Calculated properties

CH3O on Ru(0001) with 3.1 Me-amd nm⁻² preadsorbed, 1.59 nm² cell, Me-amd: N,N'-dimethylacetamidinate / optB88-vdW//rev-vdW-DF2 (remark: the same calculation in rev-vdW-DF2 missed its lab check on clean surfaces) / formation energy (against CH4(g), H2O(g) and H2(g)) 1.01 eV
amorphous In-Ga-Zn-O (In:Ga:Zn = 2:3:1), Zn atom (bonded to 5 O; 2.85 Å from the defect) at interstitial H (charge +1; as a hydroxyl; nearest metals Ga at 2.4 Å, Ga at 2.5 Å, Ga at 2.6 Å, In at 2.8 Å and Zn at 2.8 Å) / HSE06 on r²SCAN geometries (remark: such values missed their lab check; a learned potential made the glass; the sign means little, as η is near 1) / quadrupole coupling C_Q of ⁶⁷Zn 12.9 MHz
additional Cl atom in a-Al60Ti40, averaged over structural models, ZPE neglected / r²SCAN (remark: not checked against measurements; the chain of hops may not join up in DFT; for H in metallic glasses such barriers are mostly above the measured ones; a learned potential made the glass) / activation energy of permeation (per atom, from Cl2 gas) 1.40 eV
yttrium and vanadium co-doped ZrO2, monoclinic P21/c polymorph, 9.38% and 9.38% of cation sites respectively, 0 GPa, Zr26Y3V3O64 quasirandom supercell, single configuration / r²SCAN+rVV10 (remark: not checked against measurements; the polar phase is strongly distorted) / energy relative to the polar Pca21 phase -4.5 meV per formula unit
amorphous In-Ga-Zn-O (In:Ga:Zn = 1:3:2), O atom (bonded to 2 Ga and 1 Zn; 3.33 Å from the defect) at an O vacancy holding one H (charge -1; as H on metal; the missing O was bonded to 2 Ga and 1 Zn; nearest metals Ga at 1.5 Å, Ga at 1.7 Å, Zn at 2.3 Å, Ga at 3.2 Å and Ga at 3.3 Å) / r²SCAN (remark: not checked against measurements; a learned potential made the glass; metals trap two of the electrons, and in HSE06 such forms are almost never as stable as charge +1; without the cell's charged background, about 0.2 eV higher per unit of positive charge; with the core hole its sign may differ) / initial-state O 1s binding-energy shift (relative to its element's mean in the defect-free film) 0.47 eV / initial-state O 1s binding-energy shift (relative to the same atom without the defect) 0.04 eV
Co (space group P63/mmc), triaxial tension, σ_1 = σ_2 = σ_3 / RPBE (remark: not checked against measurements; in PBEsol an instability sets in before the peak) / ideal hydrostatic tensile strength (first peak of the true stress) 29.5 GPa / engineering mean linear strain at the peak stress 14 %
zircon-type HfSiO4, P_Si–P_Si complex, q = +1, S = 1/2, approximately C1 symmetry / r²SCAN on HSE06 geometries (remark: this charge is never the stable one) / net spin on all the Hf atoms 0.05 electrons / net spin on all the O atoms 0.47 electrons / net spin on all the P atoms 0.48 electrons / net spin on all the Si atoms 0.01 electrons
amorphous Ga-Zn-O with Ga:Zn = 1:1, Zn atom (bonded to 4 O; 2.42 Å from the defect) at an O vacancy with one H 2.2 Å away (charge -1; as H on metal; the missing O was bonded to 1 Ga and 3 Zn; the metals nearest to the vacant site are Ga at 1.5 Å, Zn at 1.7 Å, Zn at 1.8 Å, Zn at 2.0 Å and Ga at 3.3 Å) / HSE06 on r²SCAN geometries (remark: such values missed their lab check; a learned potential made the glass; metals trap two of the electrons) / quadrupole coupling C_Q of ⁶⁷Zn 20.8 MHz
cassiterite (SnO2), point defect Os_Sn, minimum-energy configuration at every charge state / r²SCAN (remark: the supercell may bias an open shell's anisotropy; not checked against measurements) / slope of the formation energy with tensile biaxial strain in the (001) plane (charge 0) 83 meV/% / slope of the formation energy with tensile strain under uniaxial stress along [100] (charge 0) 17 meV/%
amorphous In-Ga-Zn-O (In:Ga:Zn = 3:2:1), In atom (bonded to 5 O at 2.08 to 2.27 Å), sample 5, generated by quenching, no defect introduced / r²SCAN with semicore states (remark: such values missed their lab check, which had only other elements; a learned potential made the glass) / quadrupole coupling C_Q of ¹¹⁵In 314 MHz
amorphous Ga-Zn oxide (Ga:Zn = 1:2), Zn atom (bonded to 4 O; 3.59 Å from the defect) at an O vacancy holding one H (charge -1; as H on metal; the missing O was bonded to 1 Ga and 2 Zn; nearest metals Zn at 1.5 Å, Ga at 1.6 Å, Zn at 1.9 Å, Ga at 3.2 Å and Zn at 3.2 Å) / HSE06 on r²SCAN geometries (remark: such values missed their lab check; a learned potential made the glass; metals trap two of the electrons, and in HSE06 such forms are almost never as stable as charge +1) / quadrupole coupling C_Q of ⁶⁷Zn 24.2 MHz
clean In0.5Ga0.5As(110), F atom (in F2N; bonded to N; one of 2 alike) of reacted NF3 (split into F2N (on As) and F (on Ga and In)), 0.69 nm⁻² coverage / HSE06 ΔSCF on r²SCAN+rVV10 geometries (remark: not checked against measurements; the alloy is an ordered stand-in; other products may be lower; less sure, as electrons probably drifted into a level that the hole pulls down) / core-level F 1s binding-energy shift (relative to F bonded to N in gaseous NF3) -4.40 eV
an interstitial N2 molecule in amorphous In-Ga oxide (In:Ga = 1:1), at a site beside a void where it rests at charge 0 as an N2 molecule, with N bonded to no metal, and N bonded to no metal, Fermi level at the conduction band minimum, against N2 gas / r²SCAN (remark: a learned potential made the glass; not checked against measurements; without dispersion; one site in one model; includes a lasting rearrangement of the glass) / formation energy (charge 0) 1.00 eV
baddeleyite (ZrO2), C_O–Y_Zr complex, charge +2, spin 1/2, on the O site with 3 Zr at a mean 2.09 Å, about C1 symmetry, nucleus: Zr with 6 O at 2.04 to 2.32 Å and 1 C at 2.54 Å, 2.54 Å from the atom with the most spin / r²SCAN on HSE06 geometries (remark: the sign means little, as η is near 1) / quadrupole coupling eQVzz/h of ⁹¹Zr 40.3 MHz
β-Si3N4, Ge_Si–Ge_Si complex, net charge -2 e / r²SCAN / Bader charge of N (one atom 3.2 Å from the defect's centre) -2.33 e / Bader charge of Si (mean over 3 atoms 3.5 Å from the defect's centre) 3.10 e / Bader charge of N (one atom 3.6 Å from the defect's centre) -2.13 e / Bader charge of Si (one atom 3.6 Å from the defect's centre) 3.09 e / Bader charge of Si (one atom 3.8 Å from the defect's centre) 3.11 e
In2O3 in the amorphous phase, H atom (of a hydroxyl; nearest O at 0.969 and 3.08 Å; its O has In at 2.21 Å (which has 6 O), In at 2.24 Å (6 O), In at 2.25 Å (6 O); H at 1.64 Å) at two interstitial H from a split H2 (charge 0; as one H on metal and a hydroxyl; the metals nearest to either H are In at 1.7 Å, In at 2.7 Å, In at 2.8 Å, In at 2.9 Å and In at 3.2 Å) / HSE06 on r²SCAN geometries (remark: such values missed their lab check, which had only other elements; a learned potential made the glass; includes a lasting rearrangement of the glass) / quadrupole coupling C_Q of ²H 0.286 MHz / field-gradient asymmetry η 0.02
wurtzite ZnO alloyed with Cd at 25% of the cation sites, (0001) layer under equibiaxial strain of -3%, one Zn36Cd12O48 special quasi-random cell, domain-wall-free polarity inversion through the h-BN-like layered structure / LDA (remark: not checked against measurements) / switching barrier 353.8 meV per formula unit / energy of the reversed state relative to the start, with the dopants left in place 0.8 meV per formula unit / spontaneous polarization (half the charge switched along c) 96.4 μC/cm²
Mg interstitial in a-SiOCN with 11% H, E_F = (E_VBM + E_CBM)/2 / PBEsol on r²SCAN geometries (remark: not checked against measurements; the glass is a bond-switching model; no lower charge was tried) / most stable charge state 0.00 e
molybdenum carbide Mo2C (space group Pbcn), vacancy-mediated Sn diffusion, substituting for Mo, with an Mo vacancy partner, cell setting a < c < b / r²SCAN (remark: not checked against measurements; activation energies built on it missed their lab check) / migration barrier (in all three dimensions) 3.89 eV / top of the highest hop in which the guest moves (above the lowest guest-vacancy pair) 2.27 eV
zinc-blende CdTe (space group F-43m), V_Te–H_i complex, minimum-energy configuration at every charge state / HSE (remark: not checked against measurements) / change in formation energy at a hydrostatic volume change of -1.5% (charge -1, Fermi level at the valence band top) -153 meV / change in formation energy at -2% biaxial strain in the (001) plane in the most favourable orientation (charge -1, Fermi level at the valence band top) -394 meV / change in formation energy at -1% strain under uniaxial stress along [110] in the most favourable orientation (charge -1, Fermi level at the valence band top) -121 meV
gas-phase silylation MoHCp(CO)3 + SiH4 → MoH(SiH3)(CO)3 + CpH / ωB97M-V//ωB97X-D3(BJ) (remark: not checked against measurements; the saddle lies below the separated products; a lower saddle may exist) / activation enthalpy at 298 K (from separated reactants, singlet path) 214.9 kJ/mol
F on O's site in amorphous InGaZnO4, at an O site originally bonded to Ga at 1.89 Å, Ga at 1.89 Å, In at 2.20 Å / HSE (remark: a learned potential made the glass; not checked against measurements; one site in one model; one of its charges may have a lower form; includes a lasting rearrangement of the glass) / transition level below conduction band (+1/-1) -0.78 eV
free-standing (101) slab of tetragonal (P42/nmc) ZrO2 with 6 cation layers, indexing cell: 3.6 × 3.6 × 5.2 Å, surfaces: bare, defects per 45 Å² cell: 1 Ba_Zr and 1 V_O, dopant position: outermost cation layer / LDA on r²SCAN+rVV10 geometries (remark: the same calculation in r2SCAN+rVV10 missed its lab check; includes the doped film's leaving its phase with the dopants in the middle) / segregation energy from the film's middle (negative if favorable) -2.626 eV per Ba
amorphous In-Ga-Zn-O (In:Ga:Zn = 5:1:6), O atom (bonded to 1 Ga and 3 Zn; 3.88 Å from the defect) at interstitial H (charge -1; as H on metal; nearest metals Zn at 1.6 Å, Zn at 1.9 Å, In at 2.0 Å, Zn at 2.2 Å and In at 3.4 Å) / HSE06 on r²SCAN geometries (remark: such values missed their lab check; a learned potential made the glass; usually not the lowest form at this charge) / quadrupole coupling C_Q of ¹⁷O -4.04 MHz
amorphous Ga-Zn-O with Ga:Zn = 5:1, O atom (bonded to 2 Ga; to 3 Ga without the defect; 1.80 Å from the defect) at interstitial H (charge +1; as a hydroxyl; nearest metals Ga at 2.4 Å, Ga at 2.4 Å, Ga at 2.4 Å, Ga at 2.5 Å and Ga at 2.9 Å) / LAK on r²SCAN geometries (remark: such values missed their lab check; a learned potential made the glass; the sign means little, as η is near 1) / quadrupole coupling C_Q of ¹⁷O -3.63 MHz
reaction Cu(CH3N(CH2)CH2CH(CH3)O)(dmap)* → Cu(dmap)* + CH3N(CH2)CH2CH(CH3)O* on Al/Cu-terminated θ-CuAl2(101), dmap: 1-dimethylamino-2-propoxide / harmonic transition-state theory on rev-vdW-DF2 (remark: this method missed its lab check on barriers; the surface itself rearranges; no saddle was found on the path) / log10 of the backward rate constant in s⁻¹ (300 °C, per site at unit coverages) 2.9
amorphous In-Ga oxide (In:Ga = 1:2), Ga atom (neighbours O at 1.83, 1.91 and 2.02 Å; H at 1.55 Å; nearest metal Ga at 2.92 Å; 1.55 Å from the defect) at an O vacancy holding two H (charge 0; as two H on metals; the missing O was bonded to 3 Ga; nearest metals Ga at 1.9 Å, Ga at 2.3 Å, Ga at 2.7 Å, Ga at 3.0 Å and Ga at 3.3 Å) / HSE06 ΔSCF on r²SCAN geometries (remark: not checked against measurements; a learned potential made the glass; includes a lasting rearrangement of the glass) / core-level Ga 2p binding-energy shift (relative to its element's mean in the defect-free film) -0.26 eV
amorphous In-Zn oxide (In:Zn = 1:3), O atom (neighbours Zn at 1.92 Å (which has 4 O), Zn at 1.93 Å (4 O), In at 2.06 Å (5 O), Zn at 2.32 Å (4 O); 3.52 Å from the defect) at an O vacancy (charge +2; the missing O was bonded to 2 In and 1 Zn; nearest metals In at 2.4 Å, In at 2.4 Å, Zn at 2.7 Å, Zn at 3.0 Å and Zn at 3.4 Å) / HSE06 on r²SCAN geometries (remark: such values missed their lab check; a learned potential made the glass) / quadrupole coupling C_Q of ¹⁷O 2.58 MHz / field-gradient asymmetry η 0.77
luzonite Ga0.75Al0.25As (space group P-43m), Br substitutional on As, ordered alloy / r²SCAN / distance from the Br atom to its nearest neighbour, Al (charge +2) 2.59 Å / displacement of the Br atom from the lattice site (charge +2) 0.05 Å / distance from the Br atom to its nearest neighbour, Al (charge 0) 2.51 Å / displacement of the Br atom from the lattice site (charge 0) 0.08 Å
C (space group Fd-3m), diffusion of interstitial As, path: the lowest for long-range travel, charge -1 / r²SCAN (remark: a change of spin could lower the barrier; a rival form or path lies close; this method missed its lab check) / lowest principal value of the saddle's elastic dipole less the ground state's orientation average (positive if it expands the crystal) -24.7 eV / middle principal value of the saddle's elastic dipole less the ground state's orientation average (positive if it expands the crystal) -18.2 eV / highest principal value of the saddle's elastic dipole less the ground state's orientation average (positive if it expands the crystal) 60.0 eV
reaction ZrCp2Cl2* → ZrCpCl2* + (Cp)* on Si-terminated ZrSi2(021) (axes c < a < b) / rev-vdW-DF2 (remark: this method missed its lab check; the barrier may be far too high, as the path may not begin at the reactant's lowest pose; the saddle is mainly another motion than the bond's breaking) / activation barrier from the adsorbed reactant 0.94 eV / energy of the transition state relative to the gas-phase reactant -0.16 eV
a single Ta adatom on bare InP(110) / HSE06+D3(BJ)//r²SCAN+rVV10 (remark: the same calculation in r2SCAN+rVV10 missed its lab check on metal adatoms; the adatom is metastable, as it's lower once it enters or rearranges the surface; it lies within the top layers, so is no ordinary adatom) / adsorption energy from the free atom (negative if bound) -5.388 eV